## La$_{2}$PdSi$_{3}$ [Fmmm, No. 69], Y dopant on a La site (next to 4 Pd and 8 Si), site fraction 1/8
DFT-HSE06 results
density of states within about 0.4 eV of the Fermi level: 0.370 states/eV per atom

## ordered ZrSe$_{0.5}$Te$_{1.5}$ [Pm, No. 6]
optB88-vdW results
density of states within about 0.4 eV of the Fermi level: 0.273 states/eV per atom

## MgAuCu2 [P4/mmm], neutral N interstitial, 32-atom cell
DFT (LDA) results
density of states within about 0.4 eV of the Fermi level: 0.307 states/eV per atom

## Co$_{2}$NiCuAl$_{4}$ [Amm2, No. 38], In dopant on an Al site (site 1 of 2), site fraction 1/16
DFT-PBEsol results
density of states within about 0.4 eV of the Fermi level: 0.512 states/eV per atom

## Mg2PtSn [P4/mmm], Al substituting for Pt, 1 in 8
DFT-r2SCAN results
density of states within about 0.4 eV of the Fermi level: 0.335 states/eV per atom

## Ti$_{3}$Cr$_{2}$C$_{2}$N$_{3}$ [R$\bar{3}$m, No. 166], neutral N vacancy (next to 3 Cr and 3 Ti), supercell of 40 atoms
DFT-PBEsol results
remark: doubtful
density of states within about 0.4 eV of the Fermi level: 0.541 states/eV per atom
spin polarisation near the Fermi level: 13.78 %
net spin moment of the cell: 5.485 μB
largest spin moment on one atom: 1.467 μB

## Zr6AlTe2 [P31m], Br substituting for Te, 1 in 6
r2SCAN-L results
density of states within about 0.4 eV of the Fermi level: 0.793 states/eV per atom

## ZrNbW$_{4}$ [F$\bar{4}$3m, No. 216], neutral Zr vacancy, supercell of 24 atoms
DFT (LDA) results
density of states within about 0.4 eV of the Fermi level: 0.606 states/eV per atom

## CaLa$_{5}$S$_{8}$ [I$\bar{4}$, No. 82], neutral S self-interstitial, supercell of 28 atoms
DFT-PBEsol results
density of states within about 0.4 eV of the Fermi level: 0.079 states/eV per atom

## MgAgF4 [P21/c], neutral Mg-on-Ag antisite, 24-atom cell
DFT-PBEsol results
density of states within about 0.4 eV of the Fermi level: 0.363 states/eV per atom

## SrLaSi$_{4}$ [I$\bar{4}$m2, No. 119], neutral Sr self-interstitial, supercell of 30 atoms
optB88-vdW results
density of states within about 0.4 eV of the Fermi level: 0.388 states/eV per atom

## 1T-PtSe$_{2}$ [P$\bar{3}$m1, No. 164], vanadium dopant on a Pt site, site fraction 1/9
HSE06+D3(BJ) results
density of states within about 0.4 eV of the Fermi level: 0.114 states/eV per atom
spin polarisation near the Fermi level: 4.39 %
net spin moment of the cell: 1.99 μB
largest spin moment on one atom: 1.841 μB